Simulation summary

crystal; symmetry; functional; result
KIO3; Pna21, no. 33; r2SCAN, for one domain at 0 K; size of the longitudinal piezoelectric coefficient d along c 21.4 pC/N
ZrNb3C4; P-3m1; linear response in PBEsol; electron-phonon coupling λ 0.86
TiP2S6; Fdd2; r2SCAN; "density 2.12 g/cm³; energy above competing phases -49 meV/atom; cohesive energy 3.94 eV/atom"
Ca4Na; P63/mmc, no. 194; r2SCAN; volume 42.6 Å³/atom
CsAuBrCl2; I4/mcm; r2SCAN+rVV10; net moment 0.00 μB/atom
PdAs2; Pnnm, no. 58; PBEsol, fully quasi-harmonic; mean linear thermal expansion at 300 K in the full quasi-harmonic approximation by PBEsol 9.3 10⁻⁶/K
MnK2Br2F4; C2/m, no. 12; r2SCAN+U; net moment 0.00 μB/atom
CaPtSi; P21/c; r2SCAN, from the optical spectrum; plasma energy of the free electrons 2.68 eV
RaAg2; Fd-3m; PBEsol; "logarithmic mean energy of the phonons that couple 5.7 meV; product of λ and the phonons' mean square energy 14 meV²"
Na2LiAlF6; I41/acd; PBE0; net moment 0.00 μB/atom
Pt3Y4Si; Pmc21, no. 26; r2SCAN; root-mean-square Fermi velocity 2.40 10⁵ m/s
vuagnatite (CaAlSiO5H); -; r2SCAN; "hydrostatic piezoelectric coefficient 0.0 pC/N; largest piezoelectric shear coefficient 2.6 pC/N; largest coupling of a shear thickness vibration 0.3 %"